1. MnCuSSe, atomically thin sheet: r²SCAN (remark: not the ground state; doubtful) work function 5.3 eV
2. ZrTe2O8 (P-3m1): PBE+D3(BJ) (remark: doubtful) calculated smallest direct gap 2.579 eV
3. Ni2GeSi (Pmc21), +3% uniaxial strain along [100]: MACE-MPA-0 (machine-learned potential) volume 13 Å³/atom
4. ZrTiN2O (Cc): HSE06+D3(BJ)-ATM calculated smallest direct gap 2.974 eV
5. CuPt-ordered Ga2AsSb, under 4.5 GPa pressure: GGA-PBE change in volume -6.982 %
6. MgZn3Se2Te2 (P3m1, #156), +2.4% biaxial strain parallel to (0001): AM05 electron effective mass 0.14 m_e
7. Sr4Mn6MoO16 (I-43m, #217): PBE+U largest spin moment on one atom 3.850 μB
8. GeSn2N4 (P21/m): GGA-PBE (remark: doubtful) hole mass (harmonic mean over directions) 5.419 m_e
9. RbNbO3 (P4mm, #99): GW (G0W0 from LDA) (remark: doubtful: the cells may differ in a second way, such as a distortion that only some of them made, so their differences needn't come from the stated change) calculated smallest direct gap 4.392 eV
10. Zr2V2WRe (C2/m, #12): PET-OMAD-S (machine-learned potential) (remark: without LO-TO splitting) highest zone-center phonon 326 cm-1
11. RbBr (Fm-3m, #225), lattice parameters set to KBr values: PBE+D3 electron effective mass 0.37 m_e
12. Sc4InN5 (Immm, #71), +0.75% biaxial strain parallel to (100): GGA-PBEsol volume 12 Å³/atom
13. Sn2Cd2SeTe3 (Pmm2): rev-vdW-DF2 volume 29 Å³/atom
14. TiPd4AuZn2 (R-3m, #166): PET-MAD-S 1.6 (machine-learned potential) formation energy -0.5 eV/atom
15. HfZrS4 (Pc, #7): GGA-PBE density 5.346 g/cm³, mean distance to the nearest neighbour 2.539 Å, lattice constant a 6.154 Å, lattice constant b 6.371 Å, lattice constant c 6.399 Å, β of the conventional cell 99.81 °
16. RbBe3FeF9 (P1, #1): r²SCAN magnetic moment 0.3 μB/atom